Task: estimate the r2SCAN+rVV10 with HSE06 band edges result for the AlSb(110)/MnPS₃(001) heterojunction.
Answer: VBO (AlSb − MnPS₃) 1.83 eV and CBO (AlSb − MnPS₃) 0.393 eV

Q: What does r2SCAN+rVV10 with HSE06 band edges give for the NaNO₃(101̄1)/ZrS₃(001) heterojunction?
A: The VBO (NaNO₃ − ZrS₃) is -1.11 eV and the CBO (NaNO₃ − ZrS₃) is 2.06 eV.

Task: estimate the r2SCAN+rVV10 with HSE06 band edges result for I-42d ZnGeP2(100) on Fm-3m BaSe(100).
Answer: VBO (ZnGeP₂ − BaSe) 1.10 eV and CBO (ZnGeP₂ − BaSe) 0.301 eV

Task: estimate the r2SCAN+rVV10 with HSE06 band edges result for the BeTe(110)/Ge(110) heterojunction.
Answer: VBO (BeTe − Ge) -1.10 eV and CBO (BeTe − Ge) 0.611 eV

Q: What does r2SCAN+rVV10 with HSE06 band edges give for the LaYO₃(110)/AlInP₂(100) [zincblende (110)] heterojunction, fit 2?
A: The VBO (LaYO₃ − AlInP₂) is -1.74 eV and the CBO (LaYO₃ − AlInP₂) is 2.42 eV.

Task: estimate the r2SCAN+rVV10 with HSE06 band edges result for the CuScO₂(112̄0)/BaSnO₃(100) heterojunction.
Answer: VBO (CuScO₂ − BaSnO₃) 1.63 eV and CBO (CuScO₂ − BaSnO₃) 2.70 eV

Q: What does r2SCAN+rVV10 with HSE06 band edges give for the ScAlN₂(010) [wurtzite (10-10)]/Li₃NbO₄(110) heterojunction, fit 2?
A: The VBO (ScAlN₂ − Li₃NbO₄) is 2.26 eV and the CBO (ScAlN₂ − Li₃NbO₄) is 0.988 eV.

Task: estimate the r2SCAN+rVV10 with HSE06 band edges result for I-42d MgSiAs2(101) on F-43m GaAs(110).
Answer: VBO (MgSiAs₂ − GaAs) -0.0395 eV and CBO (MgSiAs₂ − GaAs) 0.411 eV

Q: What does r2SCAN+rVV10 with HSE06 band edges give for the Cu₂GeSe₃(010)/Si(110) heterojunction?
A: The VBO (Cu₂GeSe₃ − Si) is 0.288 eV and the CBO (Cu₂GeSe₃ − Si) is -0.345 eV.

Q: What does r2SCAN+rVV10 with HSE06 band edges give for the AlSb(110)/Sr₃V₂O₈(011̄2) heterojunction?
A: The VBO (AlSb − Sr₃V₂O₈) is 3.51 eV and the CBO (AlSb − Sr₃V₂O₈) is -0.170 eV.

Task: estimate the r2SCAN+rVV10 with HSE06 band edges result for P63/mmc WSe2(0001) on R-3m Ba3P2O8(0001).
Answer: VBO (WSe₂ − Ba₃P₂O₈) 0.756 eV and CBO (WSe₂ − Ba₃P₂O₈) -4.89 eV

Task: estimate the r2SCAN+rVV10 with HSE06 band edges result for the NiF₂(101)/Ta₂O₅(100) heterojunction.
Answer: VBO (NiF₂ − Ta₂O₅) 0.176 eV and CBO (NiF₂ − Ta₂O₅) 1.48 eV